Calculations on Xe (No. 225) with r2SCAN+D3(BJ) yield an average volume per atom of 61.0 Å3/atom. With HSE06, we obtain for AgBiSiSe4 (No. 82) (on the lattice of AgInSiSe4) a computed energy gap of 1.03 eV. With r²SCAN, we obtain for Ni2CuGa (No. 123) an elastic constant C33 of 231.9 GPa, an elastic constant C44 of 126.6 GPa, a Poisson's ratio (Voigt–Reuss–Hill average) of 0.313, a longitudinal wave velocity of the polycrystalline aggregate of 5.673 km s⁻¹, a shear sound speed (polycrystalline) of 2.961 km s⁻¹ and a ΘD (elastic) of 439.1 K. With revM06, we obtain for AuAlS2 (I-42d) an average volume per atom of 21.1 Å3/atom. Calculations on SnGe2 (P6222) with LDA yield an average volume per atom of 20.6 Å3/atom. Calculations on Nb3CrAl2C2 (No. 156) with PBEsol yield a softest optical mode frequency at q = 0 (negative if unstable) of 88.33 1/cm. With r2SCAN+rVV10, we obtain for SnZnHf2O6 (No. 146) a median optical transition energy of 7.726 eV. Calculations on ScY2GaN4 (No. 65) with PBEsol yield a hole effective mass mh* harmonically averaged over directions of 0.294 m_e. With HSE06, we obtain for Cs2NaYbCl6 (Fm-3m) (-1.2% biaxial strain in the (001) plane) an electron band mass of 0.76 m_e. Calculations on Sn2S (No. 194) with HSE06 yield a N(E) within ~0.2 eV of EF of 0.306 states/eV per atom. With LDA, we obtain for CrAl2 (Pnma) (spins alternating (010) planes) (remark: doubtful: it includes the strain energy of another functional's geometry) an E − E(FM start) of 170.1 meV per Cr atom. Calculations on NiVO4 (C2/m) (-1.5% uniaxial strain along [010]) with r²SCAN yield a computed energy gap of 0.00 eV. With PBEsol, we obtain for Sr2AgCd (No. 11) a K0 of 28 GPa. Calculations on VAu2 (No. 71) (on the lattice of TaAu2) with PBEsol yield a N(E) within ~0.2 eV of EF of 1.093 states/eV per atom, an average electron speed at the Fermi level of 2.265 10⁵ m/s, a spin polarization around the Fermi energy of 34.01 % and a largest local magnetic moment (spin contribution) of 0.328 μ_B. With PBEsol, we obtain for CeGaO3 (No. 167) a ΔHf of -2.65 eV/atom. With HSEsol, we obtain for NbSn2Se2S4 (No. 12) (+1.5% biaxial strain in the (001) plane, other dimensions held) a N(E) within ~0.2 eV of EF of 0.177 states/eV per atom. With GW (G₀W₀@PBEsol), we obtain for Tl2RbAsF6 (Fm-3m) (on the lattice of Cs2RbAsF6) a computed smallest direct gap of 4.544 eV and a median optical transition energy of 9.863 eV. With PBE0, we obtain for TiZr2S5Se (No. 8) (-1.5% biaxial strain in the (001) plane) a computed smallest direct gap of 1.991 eV and a median optical transition energy of 5.130 eV. Calculations on AlGaSSe2 (No. 8) (Cm order with 57% unlike pairs) with HSE06 yield an average volume per atom of 24.5 Å3/atom. Calculations on Mo2Re2S5TeSe2 (No. 6) with rVV10 yield an average volume per atom of 20.1 Å3/atom. With PBEsol, we obtain for Mn3GeSn2 (No. 191) (spins alternating (0001) planes) a N(E) within ~0.4 eV of EF of 0.934 states/eV per atom, a largest local magnetic moment (spin contribution) of 2.124 μ_B and a ΔE vs. FM start of 14.64 meV per Mn atom. With PBEsol+DMFT, we obtain for wolframite-type MnMoO4 (P2/c) (-0.75% biaxial strain in the (001) plane) a largest persistent d-electron local moment in the paramagnet of 4.740 μ_B and a highest instantaneous on-site magnetic moment of the d electrons of 4.769 μ_B. With PBEsol, we obtain for V2MoO8 (No. 35) a hole effective mass mh* harmonically averaged over directions of 1.944 m_e. With optB88-vdW, we obtain for PtNi3Si4 (No. 36) a N(E) within ~0.4 eV of EF of 0.294 states/eV per atom.